Relaxed structures from a DFT study of interstitial W in Al2O3 (R-3c)

They can include metastable forms and reference structures, such as a clean host or a free molecule. Learned potentials proposed many of the starting structures, and made any amorphous part.

A periodic cell (Al76O114W, charge -2), relaxed in HSE06:
191
Lattice="4.7596 10.9917 -4.3321 7.1393 -9.6178 -4.3321 -11.8989 -1.374 -4.3321" pbc="T T T"
Al 0.004 -0.016 -11.082
Al 0.002 -2.773 -10.603
Al -2.365 1.384 -10.605
Al 2.373 1.381 -10.592
O -2.78 -3.01 -9.991
O -3.279 -0.007 -9.881
O -3.099 -5.438 -9.762
O -0.801 -4.21 -9.781
O 1.658 -2.856 -9.756
O -0.703 -1.271 -9.784
O 4.015 -1.257 -9.75
O 1.466 -0.001 -9.756
O -0.711 1.277 -9.783
O -0.92 4.137 -9.752
O 6.21 -0.002 -9.702
O 4.002 1.26 -9.744
O -3.099 2.858 -9.747
O 1.646 2.863 -9.748
O -3.113 5.384 -9.748
Al -4.745 -5.498 -8.9
Al 0.039 -5.521 -8.902
Al -2.378 -1.413 -8.921
Al 2.379 -1.379 -8.909
Al 7.13 -1.405 -8.851
Al -4.743 2.705 -8.876
Al -0.006 2.757 -8.914
Al 4.731 2.761 -8.918
Al -2.379 6.872 -8.895
O -4.173 -2.016 -8.799
Al -4.753 -0.274 -8.807
Al -2.329 -4.153 -8.527
Al 0.026 0.003 -8.453
Al -4.759 -8.237 -8.416
Al 2.38 -4.11 -8.416
Al 4.745 -0.013 -8.418
Al 9.542 -0.013 -8.42
Al -2.379 4.124 -8.413
Al 2.365 4.116 -8.426
Al -4.758 8.242 -8.433
O -1.565 -0.097 -7.655
O 5.455 1.543 -7.674
O -3.839 -9.622 -7.585
O -6.413 -8.348 -7.583
O -1.678 -8.343 -7.569
O -4.039 -6.764 -7.578
O 0.729 -6.752 -7.572
O -6.221 -5.489 -7.586
O -1.448 -5.504 -7.588
O 3.299 -5.477 -7.558
O -4.002 -4.263 -7.611
O 0.731 -4.226 -7.567
O 5.489 -4.232 -7.572
O -6.522 -2.654 -7.626
O -1.687 -2.661 -7.617
O 7.88 -2.665 -7.607
O 3.107 -2.635 -7.586
O 0.925 -1.387 -7.596
O 5.663 -1.4 -7.636
O -6.618 -0.121 -7.573
O 3.098 -0.11 -7.582
O 7.88 -0.126 -7.576
O 0.749 1.5 -7.608
O 10.265 1.491 -7.603
O -6.21 2.741 -7.579
O -1.429 2.759 -7.583
O 3.288 2.759 -7.586
O 8.06 2.77 -7.623
O 0.73 4.02 -7.577
O 5.481 4.026 -7.584
O -4.024 4.068 -7.579
O -6.38 5.599 -7.601
O -1.661 5.593 -7.559
O 3.111 5.587 -7.575
O -3.84 6.879 -7.584
O -6.392 8.129 -7.595
O -4.032 9.732 -7.586
O -3.935 1.661 -7.506
O 0.924 6.848 -7.531
O -1.659 8.104 -7.525
Al -4.691 -2.554 -7.209
Al 9.573 -2.806 -6.864
Al 7.099 1.396 -6.901
Al -2.294 1.315 -6.762
Al -7.126 -6.855 -6.725
Al -2.401 -6.85 -6.737
Al 2.38 -6.849 -6.721
Al -0.048 -2.734 -6.747
Al 4.782 -2.717 -6.75
Al -7.182 1.4 -6.735
Al 2.366 1.378 -6.743
Al -4.749 5.52 -6.738
Al -0.006 5.503 -6.729
Al 4.759 5.491 -6.736
Al -2.391 9.602 -6.726
W -4.674 -0.146 -6.523
Al -0.009 -5.482 -6.264
Al 2.352 -1.386 -6.273
Al -9.537 2.725 -6.255
Al 4.755 2.741 -6.263
Al 0.011 2.772 -6.267
Al -2.367 6.876 -6.253
Al 7.142 6.854 -6.257
Al 4.762 -5.479 -6.249
Al -4.765 -5.416 -6.248
Al -7.163 -1.401 -6.233
Al -2.515 -1.436 -6.164
Al -4.696 2.803 -6.232
Al 2.37 6.87 -6.238
Al 2.378 -9.614 -6.104
Al 7.266 -1.336 -6.102
O 6.1 0.225 -5.713
O 6.428 2.638 -5.452
O 4.039 -9.724 -5.373
O 1.651 -8.098 -5.384
O 6.408 -8.123 -5.411
O -0.927 -6.863 -5.422
O 3.84 -6.852 -5.411
O -3.11 -5.619 -5.407
O 1.647 -5.598 -5.412
O 6.409 -5.603 -5.405
O -5.521 -4.025 -5.375
O -0.727 -4.023 -5.403
O 4.026 -4.008 -5.41
O -8.106 -2.769 -5.421
O 1.442 -2.749 -5.416
O 6.225 -2.748 -5.427
O -10.268 -1.491 -5.413
O -0.748 -1.506 -5.423
O 3.985 -1.508 -5.439
O -7.905 0.128 -5.387
O 1.621 0.108 -5.434
O -10.456 1.362 -5.41
O -0.855 1.419 -5.411
O 3.77 1.398 -5.425
O -5.725 1.455 -5.37
O -7.892 2.634 -5.41
O 1.64 2.649 -5.418
O -5.454 4.246 -5.397
O -0.722 4.244 -5.404
O 4.041 4.216 -5.419
O -3.294 5.52 -5.399
O 1.472 5.482 -5.403
O 6.232 5.474 -5.415
O -0.725 6.744 -5.404
O 4.044 6.731 -5.42
O 6.399 8.342 -5.434
O 1.654 8.356 -5.388
O 3.843 9.626 -5.42
O -2.894 0.195 -5.314
O -3.086 2.685 -5.346
O -3.222 -2.813 -5.221
O -5.742 -1.444 -5.087
Al 4.769 -8.226 -4.572
Al 2.368 -4.109 -4.573
Al -9.538 -0.01 -4.57
Al -0.028 -0.009 -4.593
Al 4.65 -0.007 -4.594
Al 2.388 4.111 -4.578
Al -2.371 4.153 -4.557
Al 4.771 8.235 -4.594
Al -2.361 -4.166 -4.52
Al -4.76 -2.785 -4.178
Al -4.828 -0.034 -4.23
Al 2.37 -6.841 -4.089
Al -0.013 -2.753 -4.096
Al 4.734 -2.768 -4.106
Al -7.187 1.385 -4.079
Al -2.363 1.421 -4.077
Al 2.337 1.376 -4.094
Al 0.003 5.489 -4.09
Al 4.8 5.482 -4.106
O 0.919 -4.133 -3.251
O 3.084 -2.877 -3.257
O 0.708 -1.267 -3.258
O 3.209 -0.022 -3.269
O 3.14 5.342 -3.284
O 3.369 8.214 -3.335
O 3.114 -5.382 -3.245
O -1.614 -2.878 -3.182
O -4.045 -1.27 -3.152
O -1.453 0.014 -3.221
O -4.024 1.271 -3.181
O 0.712 1.267 -3.241
O -1.644 2.879 -3.22
O 3.07 2.861 -3.244
O 0.917 4.117 -3.244
O -6.261 0.081 -3.103
Al -2.371 -1.385 -2.393
Al 2.351 -1.391 -2.417
Al -0.003 2.751 -2.395
Al -0.008 0.006 -1.936

A periodic cell (Al76O114W, charge +2, net moment 2 μB), relaxed in HSE06:
191
Lattice="4.7596 10.9917 -4.3321 7.1393 -9.6178 -4.3321 -11.8989 -1.374 -4.3321" pbc="T T T"
Al 0.025 -0.015 -11.057
Al 0.002 -2.755 -10.584
Al 2.381 1.382 -10.587
Al -2.38 1.374 -10.398
O 4.02 -1.266 -9.755
O -3.102 -5.38 -9.743
O -0.923 -4.12 -9.74
O -3.106 -2.862 -9.748
O 1.65 -2.858 -9.748
O -0.72 -1.264 -9.747
O -3.308 -0.012 -9.719
O 1.459 0.003 -9.749
O 6.186 -0.025 -9.747
O -0.715 1.263 -9.719
O 4.028 1.263 -9.749
O -3.116 2.871 -9.719
O 1.652 2.863 -9.748
O -0.925 4.13 -9.747
O -3.112 5.384 -9.749
Al -4.749 -5.48 -8.896
Al -0.001 -5.485 -8.902
Al -2.37 -1.399 -8.907
Al 2.382 -1.375 -8.909
Al 7.125 -1.385 -8.9
Al 4.74 2.749 -8.896
Al -4.786 2.753 -8.907
Al 0.017 2.769 -8.907
Al -2.38 6.872 -8.909
Al -4.711 -8.211 -8.405
Al -2.379 -4.124 -8.419
Al 2.371 -4.104 -8.433
Al 9.524 -0.059 -8.405
Al -4.777 -0.021 -8.421
Al 0.027 -0.005 -8.421
Al 4.75 0.005 -8.426
Al -2.389 4.148 -8.421
Al 2.381 4.124 -8.419
Al -4.758 8.233 -8.426
O -3.844 -9.617 -7.582
O -1.657 -8.356 -7.579
O -4.019 -6.745 -7.571
O 0.691 -6.744 -7.582
O -6.213 -5.495 -7.586
O -1.466 -5.488 -7.574
O 3.315 -5.483 -7.599
O -4.03 -4.231 -7.58
O 0.728 -4.231 -7.579
O 5.491 -4.191 -7.585
O -6.41 -2.635 -7.588
O -1.648 -2.636 -7.58
O 3.108 -2.629 -7.585
O 7.87 -2.631 -7.579
O -3.834 -1.382 -7.582
O 0.926 -1.373 -7.58
O 5.686 -1.358 -7.584
O 10.447 -1.39 -7.571
O -6.412 -0.115 -7.58
O -1.644 -0.123 -7.609
O 3.107 -0.111 -7.588
O 7.872 -0.106 -7.582
O -4.045 1.485 -7.609
O 0.735 1.492 -7.582
O 5.486 1.489 -7.586
O -6.219 2.745 -7.58
O 3.3 2.748 -7.58
O -1.451 2.76 -7.609
O -4.039 4.012 -7.582
O 0.727 4.013 -7.58
O 5.471 4.014 -7.571
O -6.409 5.606 -7.58
O -1.653 5.61 -7.58
O 3.106 5.597 -7.574
O -3.837 6.868 -7.588
O 0.92 6.868 -7.579
O -6.412 8.129 -7.586
O -1.657 8.128 -7.585
O -4.047 9.726 -7.584
O -6.374 -8.347 -7.526
O 10.237 1.45 -7.526
O 8.036 2.776 -7.526
Al -2.38 1.374 -6.93
Al -2.376 -6.867 -6.73
Al -7.138 -6.84 -6.725
Al 2.287 -6.774 -6.738
Al -4.765 -2.753 -6.745
Al 9.52 -2.753 -6.73
Al 0.007 -2.745 -6.741
Al 4.756 -2.698 -6.744
Al -7.141 1.366 -6.741
Al 2.387 1.372 -6.745
Al 7.114 1.36 -6.725
Al -4.761 5.503 -6.745
Al -0.006 5.501 -6.741
Al 4.755 5.498 -6.73
Al -2.421 9.59 -6.744
Al 2.25 -9.65 -6.259
Al -4.754 -5.491 -6.251
Al -0.044 -5.474 -6.252
Al 4.796 -5.368 -6.259
Al -7.143 -1.377 -6.266
Al -2.381 -1.403 -6.272
Al 2.384 -1.376 -6.266
Al 7.145 -1.379 -6.255
Al -9.478 2.775 -6.252
Al -4.785 2.763 -6.272
Al 0.026 2.762 -6.272
Al 4.753 2.75 -6.251
Al 2.383 6.821 -6.252
Al -2.381 6.875 -6.266
Al 7.132 6.867 -6.255
O -3.145 0.104 -5.47
O -0.897 1.346 -5.47
O -3.097 2.672 -5.47
O 3.936 -9.826 -5.425
O 6.542 -8.166 -5.425
O 1.647 -8.114 -5.397
O -0.929 -6.866 -5.411
O 3.801 -6.739 -5.425
O -3.11 -5.608 -5.408
O 1.615 -5.584 -5.411
O 6.428 -5.613 -5.397
O -5.489 -4.012 -5.416
O -0.74 -3.998 -5.412
O 4.024 -3.971 -5.415
O -8.053 -2.755 -5.423
O -3.306 -2.749 -5.411
O 1.454 -2.743 -5.417
O 6.219 -2.746 -5.417
O -10.21 -1.5 -5.415
O -5.5 -1.499 -5.425
O -0.731 -1.48 -5.414
O 4.033 -1.475 -5.423
O -7.862 0.113 -5.417
O 1.668 0.108 -5.425
O 6.412 0.109 -5.417
O -10.403 1.393 -5.411
O -5.676 1.374 -5.414
O 3.84 1.374 -5.416
O -7.852 2.64 -5.412
O 1.654 2.634 -5.411
O 6.405 2.63 -5.415
O -5.487 4.237 -5.411
O -0.732 4.229 -5.414
O 4.032 4.233 -5.408
O -3.308 5.512 -5.425
O 1.453 5.48 -5.412
O 6.214 5.495 -5.416
O -0.731 6.753 -5.417
O 4.031 6.751 -5.411
O 1.649 8.313 -5.411
O 6.411 8.353 -5.417
O 3.824 9.605 -5.397
Al -2.389 -4.128 -4.57
Al 2.377 -4.104 -4.568
Al -9.502 -0.007 -4.568
Al -4.808 -0.033 -4.591
Al 0.053 -0.025 -4.591
Al 4.758 -0.002 -4.577
Al 2.39 4.118 -4.57
Al -2.384 4.181 -4.591
Al 4.768 8.226 -4.564
Al -2.38 1.374 -4.478
Al 4.76 -8.244 -4.186
Al 2.327 -6.844 -4.073
Al -4.771 -2.764 -4.101
Al 0.003 -2.766 -4.096
Al 4.768 -2.741 -4.094
Al -7.156 1.381 -4.096
Al 2.399 1.373 -4.101
Al 0.014 5.507 -4.096
Al 4.757 5.497 -4.087
O 3.12 -2.871 -3.252
O -4.048 -1.257 -3.267
O 0.765 -1.286 -3.253
O -6.256 -0.019 -3.253
O 3.309 -0.003 -3.253
O 0.733 1.244 -3.267
O 3.111 -5.39 -3.25
O 0.926 -4.126 -3.247
O -1.645 -2.899 -3.25
O -1.421 -0.13 -3.239
O -4.162 1.296 -3.239
O 3.111 2.859 -3.247
O -1.556 2.957 -3.239
O 0.953 4.147 -3.25
O 3.119 5.388 -3.241
Al -2.416 -1.502 -2.406
Al 2.424 -1.396 -2.412
Al 0.129 2.78 -2.406
W -2.38 1.374 -2.166
Al 0.093 -0.096 -1.927

A periodic cell (Al76O114W, charge +3, net moment 1 μB), relaxed in HSE06:
191
Lattice="4.7596 10.9917 -4.3321 7.1393 -9.6178 -4.3321 -11.8989 -1.374 -4.3321" pbc="T T T"
Al 0.027 -0.017 -11.054
Al 0.003 -2.756 -10.581
Al 2.382 1.384 -10.585
Al -2.379 1.376 -10.376
O 4.02 -1.264 -9.757
O 1.46 0.004 -9.751
O 4.035 1.266 -9.755
O -3.114 5.385 -9.751
O -3.1 -5.382 -9.741
O -0.921 -4.121 -9.738
O -3.105 -2.863 -9.75
O 1.649 -2.858 -9.747
O -0.719 -1.264 -9.748
O -3.309 -0.013 -9.718
O 6.186 -0.029 -9.744
O -0.712 1.263 -9.718
O -3.118 2.873 -9.717
O 1.655 2.865 -9.75
O -0.925 4.131 -9.747
Al -4.745 -5.471 -8.894
Al -0.001 -5.484 -8.905
Al -2.369 -1.402 -8.909
Al 2.383 -1.374 -8.913
Al 7.12 -1.389 -8.895
Al 4.739 2.75 -8.895
Al -4.79 2.753 -8.907
Al 0.02 2.771 -8.908
Al -2.384 6.872 -8.912
Al -4.706 -8.191 -8.384
Al -2.376 -4.124 -8.417
Al 2.371 -4.102 -8.434
Al 9.527 -0.07 -8.389
Al -4.78 -0.023 -8.42
Al 0.03 -0.005 -8.421
Al 4.748 0.005 -8.426
Al -2.391 4.15 -8.42
Al 2.382 4.125 -8.416
Al -4.759 8.232 -8.424
O -3.854 -9.616 -7.591
O -1.659 -8.356 -7.581
O 0.697 -6.751 -7.585
O -4.014 -6.737 -7.567
O -6.212 -5.496 -7.588
O -1.459 -5.489 -7.572
O 3.325 -5.493 -7.591
O -4.028 -4.23 -7.58
O 0.735 -4.237 -7.571
O 5.493 -4.199 -7.589
O -6.413 -2.635 -7.59
O -1.645 -2.637 -7.578
O 3.111 -2.631 -7.585
O 7.871 -2.629 -7.58
O -3.835 -1.383 -7.581
O 0.927 -1.374 -7.578
O 5.688 -1.357 -7.585
O 10.45 -1.395 -7.572
O -6.415 -0.117 -7.579
O -1.642 -0.125 -7.611
O 3.108 -0.112 -7.591
O 7.873 -0.101 -7.587
O -4.047 1.485 -7.61
O 0.736 1.493 -7.581
O 5.488 1.492 -7.592
O -6.22 2.744 -7.577
O 3.3 2.748 -7.58
O -1.451 2.761 -7.61
O -4.041 4.012 -7.58
O 0.727 4.014 -7.578
O 5.464 4.014 -7.57
O -6.409 5.606 -7.581
O -1.655 5.611 -7.579
O 3.106 5.598 -7.572
O -3.839 6.869 -7.59
O 0.921 6.87 -7.575
O -6.414 8.129 -7.59
O -1.66 8.13 -7.587
O -4.048 9.729 -7.585
O -6.37 -8.348 -7.524
O 10.235 1.443 -7.527
O 8.03 2.779 -7.525
Al -2.381 1.372 -6.953
Al -2.371 -6.864 -6.727
Al -7.136 -6.837 -6.721
Al 2.271 -6.76 -6.742
Al -4.767 -2.755 -6.748
Al 9.521 -2.756 -6.727
Al 0.009 -2.745 -6.744
Al 4.757 -2.69 -6.746
Al -7.142 1.364 -6.744
Al 2.389 1.372 -6.748
Al 7.109 1.359 -6.72
Al -4.763 5.504 -6.747
Al -0.008 5.501 -6.744
Al 4.752 5.5 -6.726
Al -2.425 9.588 -6.747
Al 2.231 -9.662 -6.254
Al -0.044 -5.471 -6.25
Al 4.811 -5.337 -6.265
Al -7.149 -1.38 -6.27
Al -2.383 -1.407 -6.276
Al 2.387 -1.378 -6.27
Al 7.148 -1.379 -6.252
Al -4.787 2.765 -6.275
Al 0.03 2.763 -6.276
Al 2.382 6.812 -6.251
Al -2.381 6.877 -6.269
Al 7.13 6.867 -6.252
Al -4.753 -5.489 -6.248
Al 4.75 2.75 -6.248
Al -9.474 2.777 -6.25
O -3.149 0.104 -5.472
O -0.891 1.343 -5.471
O -3.096 2.679 -5.469
O 3.936 -9.789 -5.438
O 6.474 -8.163 -5.441
O 1.667 -8.104 -5.405
O -0.921 -6.865 -5.411
O 3.883 -6.779 -5.435
O -3.107 -5.608 -5.406
O 1.644 -5.597 -5.41
O 6.434 -5.613 -5.401
O -5.491 -4.014 -5.416
O -0.736 -3.998 -5.41
O 4.024 -3.972 -5.413
O -8.06 -2.755 -5.424
O -3.308 -2.748 -5.408
O 1.452 -2.741 -5.414
O 6.218 -2.748 -5.421
O -10.216 -1.493 -5.411
O -5.505 -1.507 -5.429
O -0.739 -1.474 -5.407
O 4.033 -1.476 -5.424
O -7.861 0.112 -5.415
O 1.675 0.108 -5.427
O 6.412 0.108 -5.418
O -10.419 1.384 -5.41
O -5.666 1.372 -5.406
O 3.839 1.374 -5.416
O -7.851 2.637 -5.411
O 1.651 2.63 -5.405
O 6.403 2.629 -5.415
O -5.485 4.237 -5.406
O -0.734 4.222 -5.409
O 4.031 4.234 -5.406
O -3.311 5.517 -5.425
O 1.451 5.479 -5.411
O 6.212 5.496 -5.418
O -0.732 6.751 -5.416
O 4.029 6.753 -5.411
O 1.646 8.321 -5.407
O 6.405 8.359 -5.425
O 3.814 9.615 -5.405
Al -2.39 -4.129 -4.572
Al 2.38 -4.099 -4.564
Al -4.813 -0.053 -4.613
Al -9.501 -0.005 -4.563
Al 0.066 -0.025 -4.618
Al 4.757 -0.003 -4.58
Al 2.391 4.117 -4.57
Al -2.388 4.191 -4.607
Al 4.768 8.224 -4.562
Al -2.375 1.38 -4.504
Al 4.755 -8.25 -4.16
Al -4.774 -2.772 -4.103
Al 0 -2.77 -4.1
Al 4.769 -2.741 -4.093
Al -7.158 1.379 -4.101
Al 2.4 1.372 -4.102
Al 0.019 5.511 -4.101
Al 4.756 5.496 -4.084
Al 2.313 -6.845 -4.047
O 3.118 -5.396 -3.257
O 0.927 -4.129 -3.251
O -1.645 -2.898 -3.251
O 3.116 -2.872 -3.254
O -4.055 -1.257 -3.263
O 0.736 -1.273 -3.254
O -6.24 -0.01 -3.254
O 3.301 -0.005 -3.253
O 0.713 1.234 -3.259
O 0.953 4.151 -3.252
O -1.504 -0.091 -3.229
O -4.095 1.293 -3.224
O -1.557 2.92 -3.226
O 3.104 2.856 -3.241
O 3.119 5.386 -3.24
Al -2.432 -1.532 -2.399
Al 2.424 -1.399 -2.414
Al 0.149 2.792 -2.411
W -2.38 1.374 -2.166
Al 0.108 -0.109 -1.923

A periodic cell (Al76O114W, charge +4), relaxed in HSE06:
191
Lattice="4.7596 10.9917 -4.3321 7.1393 -9.6178 -4.3321 -11.8989 -1.374 -4.3321" pbc="T T T"
O 0.635 1.359 -11.886
W 2.38 1.374 -11.292
Al -0.162 -0.086 -11.05
Al 0.01 -2.782 -10.604
Al -2.419 1.386 -10.585
O -0.921 -4.119 -9.759
O -3.108 -2.856 -9.755
O 1.654 -2.872 -9.757
O 1.541 0.012 -9.778
O 3.979 1.329 -9.778
O 1.619 2.782 -9.778
O -0.935 4.126 -9.757
O -3.103 -5.37 -9.748
O -0.717 -1.28 -9.732
O 4.076 -1.259 -9.707
O -3.303 -0.006 -9.746
O 6.226 0.019 -9.732
O -0.749 1.221 -9.707
O -3.106 2.862 -9.732
O -3.115 5.377 -9.748
Al -4.754 -5.464 -8.916
Al 0.01 -5.472 -8.912
Al 2.409 -1.467 -8.919
Al -2.413 -1.385 -8.9
Al 7.165 -1.397 -8.9
Al -4.753 2.748 -8.894
Al -0.095 2.769 -8.919
Al 4.825 2.82 -8.919
Al -2.365 6.849 -8.912
Al 2.38 1.374 -8.8
Al -4.862 -8.176 -8.477
Al -4.767 8.121 -8.477
Al -2.374 -4.096 -8.443
Al 2.385 -4.14 -8.417
Al -0.075 -0.062 -8.392
Al -4.747 0.001 -8.42
Al 4.851 -0.034 -8.392
Al 9.494 -0.008 -8.443
Al -2.398 4.126 -8.417
Al 2.363 4.218 -8.392
O 3.097 0.051 -7.672
O 0.875 1.414 -7.672
O 3.167 2.657 -7.672
O -6.448 -8.35 -7.578
O -1.52 -8.099 -7.553
O -4.016 -6.777 -7.572
O 0.753 -6.729 -7.578
O -6.214 -5.503 -7.586
O 3.307 -5.487 -7.573
O -1.434 -5.432 -7.581
O -4.022 -4.244 -7.585
O 0.743 -4.216 -7.581
O 5.485 -4.228 -7.576
O -6.411 -2.642 -7.59
O -1.648 -2.621 -7.593
O 3.111 -2.597 -7.576
O 7.873 -2.635 -7.584
O -3.838 -1.379 -7.584
O 0.951 -1.361 -7.588
O 5.693 -1.384 -7.565
O 10.446 -1.361 -7.585
O -6.401 -0.122 -7.592
O -1.666 -0.116 -7.565
O 7.854 -0.117 -7.593
O -4.024 1.485 -7.576
O 5.462 1.505 -7.588
O 10.181 1.474 -7.581
O -1.425 2.727 -7.576
O -6.208 2.75 -7.593
O 8.039 2.752 -7.581
O -4.026 4.001 -7.573
O 0.725 3.978 -7.588
O 5.453 3.993 -7.576
O -6.406 5.614 -7.586
O -1.643 5.586 -7.581
O 3.112 5.622 -7.565
O -3.824 6.834 -7.578
O 0.934 6.86 -7.593
O -1.608 8.08 -7.581
O -6.402 8.154 -7.572
O -3.874 9.488 -7.553
Al -4.746 -2.756 -6.751
Al 9.52 -2.732 -6.751
Al -7.097 1.383 -6.774
Al -7.159 -6.862 -6.737
Al 2.396 -6.856 -6.737
Al -2.374 -6.686 -6.718
Al -0.014 -2.753 -6.739
Al 4.769 -2.752 -6.728
Al -2.388 1.368 -6.728
Al 7.151 1.365 -6.739
Al -4.756 5.475 -6.737
Al 0.002 5.511 -6.739
Al 4.758 5.506 -6.728
Al -2.224 9.521 -6.718
Al 2.38 1.374 -6.445
Al 2.405 -9.592 -6.272
Al -4.794 -5.487 -6.272
Al 0.03 -5.468 -6.253
Al 4.744 -5.478 -6.256
Al -7.098 -1.419 -6.271
Al -2.38 -1.377 -6.254
Al 7.143 -1.373 -6.254
Al -9.501 2.807 -6.271
Al -4.736 2.753 -6.256
Al -2.371 6.83 -6.253
Al 7.132 6.847 -6.256
Al 2.377 6.872 -6.254
Al 2.351 -1.432 -6.216
Al -0.036 2.802 -6.216
Al 4.824 2.752 -6.216
O 4.028 -9.729 -5.427
O 1.66 -8.123 -5.425
O 6.392 -8.114 -5.428
O 3.834 -6.861 -5.416
O -0.948 -6.832 -5.375
O -3.13 -5.609 -5.4
O 1.652 -5.611 -5.4
O 6.4 -5.581 -5.423
O -5.487 -4.013 -5.427
O -0.734 -4.007 -5.414
O 4.022 -3.992 -5.416
O -8.068 -2.773 -5.428
O -3.299 -2.75 -5.423
O 1.443 -2.767 -5.409
O 6.208 -2.734 -5.411
O -10.281 -1.541 -5.447
O -5.479 -1.498 -5.416
O -0.723 -1.488 -5.429
O 4.014 -1.449 -5.436
O -7.804 0.111 -5.447
O -3.092 0.112 -5.411
O 1.668 0.088 -5.374
O 6.409 0.118 -5.429
O -10.473 1.43 -5.447
O -5.653 1.37 -5.423
O -0.882 1.371 -5.436
O 3.849 1.4 -5.374
O -7.843 2.643 -5.428
O -3.089 2.635 -5.416
O 1.622 2.634 -5.374
O 6.434 2.633 -5.409
O -5.48 4.232 -5.416
O 4.008 4.201 -5.436
O -0.738 4.255 -5.409
O -3.306 5.497 -5.4
O 1.453 5.492 -5.429
O 6.206 5.479 -5.416
O 4.023 6.744 -5.411
O -0.724 6.761 -5.414
O 6.392 8.333 -5.423
O 1.648 8.354 -5.423
O 3.822 9.615 -5.416
Al -9.519 0 -5.143
Al 4.734 -8.247 -4.58
Al -2.373 -4.088 -4.568
Al 2.377 -4.128 -4.562
Al -4.735 -0.021 -4.584
Al -0.019 -0.02 -4.567
Al 4.786 -0.007 -4.567
Al -2.383 4.128 -4.562
Al 2.372 4.148 -4.567
Al 4.729 8.233 -4.584
Al 2.392 -6.856 -4.085
Al -4.74 -2.766 -4.111
Al -0.005 -2.759 -4.088
Al 4.758 -2.758 -4.09
Al -7.029 1.429 -4.144
Al -2.388 1.381 -4.09
Al -0.007 5.506 -4.088
Al 4.769 5.5 -4.09
Al 2.38 1.374 -3.984
O -1.655 -2.856 -3.252
O 3.106 -2.869 -3.261
O -4.044 -1.264 -3.253
O 0.715 -1.266 -3.26
O -1.462 0.003 -3.258
O -4.038 1.263 -3.254
O -1.658 2.866 -3.261
O 0.926 4.136 -3.26
O 3.113 5.387 -3.258
O 3.098 -5.384 -3.241
O 0.919 -4.127 -3.244
O -6.241 -0.004 -3.24
O 3.296 0.005 -3.207
O 0.736 1.265 -3.207
O 3.107 2.852 -3.207
Al -2.394 -1.381 -2.419
Al 2.366 -1.416 -2.442
Al -0.029 2.78 -2.442
Al -0.06 -0.013 -1.939
